| compound | space group | theory | remark | result |
|---|---|---|---|---|
| hexagonal Sm5Ge3C | No. 193 | r2SCAN meta-GGA | - | optical absorption per unit volume of a small spherical particle in water between 400 and 700 nm 15 μm²/μm³; optical absorption per unit volume of a small spherical particle in water between 700 and 1350 nm 6.5 μm²/μm³ |
| trigonal RbYZnBr6 (rubidium yttrium zinc bromide) | No. 149 | r2SCAN+rVV10 | - | absolute value of the nuclear quadrupole coupling constant of bromine 95.5 MHz; highest-frequency Br NQR line 52.7 MHz |
| tetragonal intermetallic Ca2YMg3 | No. 123 | r2SCAN meta-GGA | - | unscreened Drude plasma energy 4.22 eV; lowest principal unscreened plasma frequency 4.15 eV; lowest plasmon excitation energy 10.34 eV; plasmonic quality factor −ε1/ε2 at 633 nm 0.53; solar absorptance at zero transmittance 37 %; daylight transmittance of a 10 nm film 40 % |
| orthorhombic intermetallic Sr3Al11 | No. 71 | r2SCAN meta-GGA | - | real part of the dielectric function at 633 nm -4.0; imaginary part of the dielectric function at 633 nm 28 |
| hexagonal SrTmSi4N7 | No. 186 | r2SCAN meta-GGA | - | density of states effective mass for electrons 0.51 m0; effective density of states in the conduction band at 300 K 9.1e+18 per cm³; energy offset of the second conduction band from the first 0.07 eV; valence-band hole effective mass 1.9 m0; density of states effective mass of holes 5.2 m0; effective density of states at the valence band edge at 300 K 3e+20 per cm³ |
| cubic intermetallic CaLaMgZn | No. 216 | r2SCAN meta-GGA | - | distance between the nearest calcium and magnesium atoms 3.32 angstrom; distance between the nearest calcium and zinc atoms 3.32 angstrom; distance between the nearest lanthanum and magnesium atoms 3.32 angstrom |
| TcBr3 | Pmmn | r2SCAN+rVV10 | - | zz component of the Tc electric-field-gradient tensor in its principal axis system 13.4 ×10²¹ V/m²; electric field gradient asymmetry η at the technetium nucleus 0.68; absolute value of the nuclear quadrupole coupling constant of technetium 41.8 MHz; highest-frequency Tc NQR line 6.69 MHz |
| Nd(SeO3)Cl | Pnma | HSE06 hybrid DFT | 4f levels left out | theoretical direct band gap 5.71 eV |
| hexagonal intermetallic SrPd2Zn3 | No. 191 | r2SCAN meta-GGA | - | optical absorption per unit volume of a small spherical particle in water between 400 and 700 nm 32 μm²/μm³; optical absorption per unit volume of a small spherical particle in water between 700 and 1350 nm 4.6 μm²/μm³ |
| Sc6Rh5Si | Cmmm | r2SCAN meta-GGA | - | interband ε2 at 3 eV 8.6; interband ε2 at 5 eV 13 |
| Hf6NiGe2 | P-62m | r2SCAN meta-GGA | - | Hf 5d partial density of states at the Fermi level per eV per Hf atom 0.86; Ni 3d partial density of states at the Fermi level per eV per Ni atom 0.41; Ge 4s partial density of states at the Fermi level per eV per Ge atom 0.009; Ge 4p partial density of states at the Fermi level per eV per Ge atom 0.25 |
| monoclinic LiCuRhF6 (lithium copper rhodium fluoride) | No. 15 | r2SCAN meta-GGA | - | magnetic moment per atom 0.00 μ_B/atom |
| triclinic C10H10Br2Cl4CoN2 | No. 2 | r2SCAN+rVV10 shifted to the HSE06 gap | - | refractive index at 589 nm at 24° to the c axis 1.71; refractive index at 589 nm for light polarized at 24° to b 1.74; index of refraction at 18° to the a-axis for a wavelength of 589 nm 1.85 |
| Ag3TcI2Cl6 | C2/m | r2SCAN+rVV10 | - | μ0M 0.077 T; spin polarization P at the Fermi energy 88 % |
| rhombohedral Co2Sn3Se3 (cobalt tin selenide) | No. 148 | r2SCAN meta-GGA | - | effective mass of electrons 1.10 m0 |
| monoclinic Ba2Cu5F14 (barium copper fluoride) | No. 15 | r2SCAN+U | - | enthalpy of formation -2.57 eV/atom |